* GaN, pair made of a Cd-for-Ga substitution and a Cd-for-Ga substitution, charge -1, spin 1/2, about Cs symmetry, nucleus: Ga with 4 N at 1.90 to 1.96 Å, 3.09 Å from the atom with the most spin: DFT-HSE06 quadrupole coupling eQVzz/h of ⁶⁹Ga -9.95 MHz, field-gradient asymmetry η 0.15, net spin on the atom (in its Voronoi cell) -0.004 electrons, net s spin on the atom (in its PAW sphere) -0.001 electrons, net p spin on the atom (in its PAW sphere) -0.002 electrons, net d spin on the atom (in its PAW sphere) -0.001 electrons
* beta-Ga2O3 in C2/m, #12, pair made of a Hf-for-Ga substitution and a Zn-for-Ga substitution, charge +1, spin 1/2, on the Ga site with 4 O at a mean 1.84 Å and the Ga site with 6 O at a mean 2.00 Å, about C1 symmetry, nucleus: Ga with 4 O at 1.82 to 1.87 Å, 3.19 Å from the atom with the most spin: DFT-HSE06 (remark: the sign means little, as η is near 1) quadrupole coupling eQVzz/h of ⁶⁹Ga 19.4 MHz, field-gradient asymmetry η 0.91
* rutile (TiO2), pair made of a Ga-for-Ti substitution and H at an interstitial site, charge -1, spin 1/2, about C1 symmetry, nucleus: Ga with 6 O at 1.94 to 2.03 Å, part of the defect, 3.5 Å from the atom with the most spin: r²SCAN on HSE06 geometries quadrupole coupling eQVzz/h of ⁶⁹Ga -9.44 MHz, net spin on the atom (in its Voronoi cell) 0.000 electrons
* α-Al2O3 in R-3c, Ga on Al's site next to Y on Al's site, charge -1, spin 1/2, about C1 symmetry, nucleus: Ga with 4 O at 1.88 to 2.23 Å, part of the defect and with the most spin: PBEsol on HSE06 geometries (remark: this charge is never the stable one; the sign means little, as η is near 1) quadrupole coupling eQVzz/h of ⁶⁹Ga 25.9 MHz
* alpha-quartz SiO2 in P3221, Ga on Si's site next to Zr on Si's site, charge 0, spin 1/2, about C1 symmetry, nucleus: Ga with 4 O at 1.75 to 1.93 Å, part of the defect, 1.93 Å from the atom with the most spin: DD-PBE0 on HSE06 geometries (remark: HSE06, which gave the structure, may spread the hole too far) quadrupole coupling eQVzz/h of ⁶⁹Ga 61.5 MHz, net spin on the atom (in its Voronoi cell) -0.009 electrons
* 4H-SiC in P63mc, Ga on Si's site next to Mg on Si's site, 4H polytype, charge 0, spin 3/2, on the hexagonal site of Si and the quasi-cubic site of Si, about Cs symmetry, nucleus: Ga with 4 C at 1.99 Å, part of the defect, 1.99 Å from the atom with the most spin: DD-PBE0 on HSE06 geometries quadrupole coupling eQVzz/h of ⁶⁹Ga 9.12 MHz, net spin on the atom (in its Voronoi cell) 0.011 electrons
* InGaZnO4 in P2/m, #10, pair made of an Al-for-Zn substitution and a Li-for-Zn substitution, Ga and Zn ordered in rows, charge +1, spin 1/2, about C1 symmetry, nucleus: Ga with 5 O at 1.87 to 2.12 Å, 1.92 Å from the atom with the most spin: DD-PBE0 on HSE06 geometries (remark: the sign means little, as η is near 1) quadrupole coupling eQVzz/h of ⁶⁹Ga 13.0 MHz